Zn6S2Se3Te (P-4m2), neutral S monovacancy, 24-atom cell, from the pure elements / PBEsol / energy of formation 3.4 eV
TiIrAl2, (100) surface slab, about 8 Å thick, with Si for the outermost Al / PBEsol / N(E) within ~0.2 eV of EF 0.626 states/eV per atom
Bi3AsSe3 (P2_1/m) / vdW-DF3-opt1 (remark: doubtful: it includes the strain energy of another functional's geometry) / E_f -0.2 eV/atom
4H-Ag (P63/mmc), (10-11) surface, 6.6 Å film / PBEsol / vacuum work function 4.6 eV; vs lab value: Ag (Fm-3m): work function 4.5 eV (value at 0 K)